Simulation summary

| Compound | Space group | Method | Permittivity at 633 nm (ε1) | Permittivity at 633 nm (ε2) |
|---|---|---|---|---|
| Y2PdPt4Si3 | P-4m2 | DFT-r2SCAN | -2.8 | 12 |
| La3Bi2S | P-3m1 | r²SCAN+rVV10 | 8.2 | 8.8 |
| BaMgZn2Ga | Imm2 | DFT-r2SCAN | -1.3 | 17 |
| AuGaGe | P63mc | DFT-r2SCAN | 9.1 | 16 |
| Sc2MnGeC | P4/mmm | DFT-r2SCAN | 3.6 | 14 |
| Zr4ZnGa | P4/mcc | DFT-r2SCAN | 0.34 | 21 |
| Rh3Zn2 | P4/mmm | DFT-r2SCAN | -8.6 | 20 |
| Ba2InGa2As4 | C2/m | r²SCAN+rVV10 | 13 | 7.1 |
| Zr2Sb | P-62m | DFT-r2SCAN | -9.1 | 21 |
| Ti2NiB2 | Cmmm | DFT-r2SCAN | 8.1 | 19 |
| CaMg2Si2 | I4/mmm | DFT-r2SCAN | 11 | 22 |
| LaGa5 | I4/mmm | DFT-r2SCAN | -4.4 | 28 |